Cr6AlGa2C3 (space group C2/m, #12) by r²SCAN (remark: doubtful) → ΔHf -0.1 eV per atom
ScAgCd2 (space group Fm-3m, #225) by HSE → ΔHf -0.2 eV per atom
NaMgAs (space group R-3m, #166) by PBEsol+D3(BJ) (remark: doubtful: it includes the strain energy of another functional's geometry) → ΔHf -0.6 eV per atom
BaZn2Al3 (space group P6/mmm, #191) by HSE (remark: doubtful: it includes the strain energy of another functional's geometry) → ΔHf -0.2 eV per atom
Na2HOCl (space group P4mm, #99) by HSE06+D3(BJ) → ΔHf -1.7 eV per atom
HfAgPtZn (space group I-4m2, #119) by GGA-PBEsol → ΔHf -0.5 eV per atom
ZnPb2SnTe4 (space group P2/m) by HSE → ΔHf -0.3 eV per atom
TaMoSi3C5 (space group R3m) by PET-OMat-S (machine-learned potential) → ΔHf 0.1 eV per atom
Mg5CdSe6 (space group Cm, #8) by GGA-PBEsol → ΔHf -1.1 eV per atom
GaAl4Sb5 (space group I-4m2, #119) by PET-OMAD-S (machine-learned potential) → ΔHf -0.1 eV per atom
Mg2SnGeAs4 (space group I-4, #82) by TM → ΔHf -0.3 eV per atom
RbLi2InBrCl5 (space group P1, #1) by LDA (remark: doubtful: it includes the strain energy of another functional's geometry) → ΔHf -1.7 eV per atom
LaScPt2Ga2 (space group P-3m1) by GGA-PBEsol → ΔHf -1.1 eV per atom
Mg2Ni3Si Laves phase by r²SCAN+rVV10 → ΔHf -0.4 eV per atom
Cs2NaGaBr6 (space group Fm-3m, #225) by TM → ΔHf -1.6 eV per atom
Cu2ZnSiSe2Te2 (space group Fmm2, #42) by revTPSS (remark: doubtful: it includes the strain energy of another functional's geometry) → ΔHf -0.2 eV per atom